DFT results

DD-r2SCAN run on Si, Al-C pair (Al_{Si}–C_{i}), minimum-energy configuration at every charge state finished: (0/-) CTL above the VBM = 0.78 eV, pressure coefficient of ε(0/-1) − E_V = 2 meV/GPa, d(E_C − E_T)/dp, 0/-1 level = -19 meV/GPa
r2SCAN+rVV10 on r2SCAN geometries run on an extra Al atom in hydrogenated amorphous carbon (a-C:H) with 36% H, mean over cells' lowest sites (remark: not checked against measurements; the glass is a bond-switching model; an electronic state is unsure; charge or spin leaves the guest in some cells) finished: (+/0) CTL above the VBM = 0.52 eV